Simulation summary

Formula & Space group & System & Method & Remark & Result & experimental value \\
\hline
rhombohedral MoS$_2$ & - & sheet, 1-layer slab & LDA & - & CBM depth below vacuum 4.38 eV & MoS2 (P63/mmc): electron affinity 4 eV \\
HfTe$_2$ & P$\bar{3}$m1 & - & LDA & - & density of states within about 0.2 eV of the Fermi energy 0.310 states/eV per atom; mean Fermi velocity ⟨v$_F$⟩ 5.226 10⁵ m/s & - \\
NiTeSe(11$\bar{2}$0) slab & P3m1 & 3.7 Å thick film & r²SCAN & doubtful: it includes the strain energy of another functional's geometry & surface energy γ 0.42 J m-2 & - \\
zinc-blende CdO(1 1 0) slab & - & 14.2 Å thick film & HSE & - & CBM depth below vacuum 5.23 eV & - \\